Calculated properties

| crystal | case | functional | remark | result |
|---|---|---|---|---|
| reaction Rh(hfac)(CO)2* → Rh(hfac)(CO)* + CO* on Rh(211) precovered with 5.6 CO per nm² | 1.78 nm² cell, hfac: hexafluoroacetylacetonate | optB88-vdW//rev-vdW-DF2 | the same calculation in rev-vdW-DF2 missed its lab check on clean surfaces' barriers | E_TS − E_IS, with the adsorbed reactant as initial state 0.33 eV; transition-state energy relative to the gas-phase reactant -2.22 eV |
| (CH₃)₂NNH₂* decomposition into N(CH₃)₂* and NH₂* on the Ir(111) surface carrying 3.1 acac groups per nm² | 1.61 nm² cell, acac: acetylacetonate | r2SCAN+rVV10//rev-vdW-DF2 | the same calculation in rev-vdW-DF2 missed its lab check on clean surfaces' barriers; the layer has a lower arrangement that the search missed; the layer rearranges into a higher form than its reference, and a lower one may exist; the search may have missed a lower arrangement of the layer | E_TS − E_IS, with the adsorbed reactant as initial state 0.01 eV |
| the reaction H2* → 2 H* on Ru(10-15) precovered with 1.8 chd per nm² | 1.69 nm² cell, chd: 1,3-cyclohexadiene | optB88-vdW//rev-vdW-DF2 | the same calculation in rev-vdW-DF2 missed its lab check on clean surfaces' barriers; an adsorbed state may be short-lived; it may split as it lands | E_TS − E_IS, with the adsorbed reactant as initial state 0.02 eV |
| reaction Al(N(CH3)2)(CH3O)* → Al(N(CH3)2)* + CH3O* on Al-terminated D023-ZrAl3(110) | - | r2SCAN+rVV10//rev-vdW-DF2 | the same calculation in rev-vdW-DF2 missed its lab check | E_TS − E_IS, with the adsorbed reactant as initial state 0.81 eV |
| the reaction Mo((CH3)3CN)2(N(CH3)2)2* → Mo((CH3)3CN)(N(CH3)2)2* + (CH3)3CN* on Mo(110) precovered with 9.1 CO per nm² | 1.75 nm² cell | RPBE//rev-vdW-DF2 | the barrier may be far too high, as the path may not begin at the reactant's lowest pose; the layer rearranges into a higher form than its reference, and a lower one may exist; only an estimate, as no saddle converged; the reactant is unbound in this method, so this means little | E_TS − E_IS, with the adsorbed reactant as initial state 6.21 eV |
| the reaction Al(CH3CH(CH2)CH3)3* → Al(CH3CH(CH2)CH3)2* + CH3CH(CH2)CH3* on Al/Cu-terminated η2-CuAl(001) (axes b < c < a) | - | RPBE//rev-vdW-DF2 | a pose with a barely broken bond is lower; the reactant is unbound in this method, so this means little | E_TS − E_IS, with the adsorbed reactant as initial state 0.37 eV |
| formation of cyclo[C(CH₂CH₃)CH₂CH₂CHCH]* and H* from cyclo[C(CH₂CH₃)CH₂CH₂CH₂CH]* on the CoSi₂(110) facet with Co/Si termination | - | rev-vdW-DF2 | this method missed its lab check | E_TS − E_IS, with the adsorbed reactant as initial state 0.76 eV; transition-state energy relative to the gas-phase reactant -0.44 eV |
| CH₃NCCH* dissociating to CH₂NCCH* + H* on Al/Cu-terminated θ-CuAl₂(101) | - | optB88-vdW//rev-vdW-DF2 | the same calculation in rev-vdW-DF2 missed its lab check | E_TS − E_IS, with the adsorbed reactant as initial state 1.20 eV |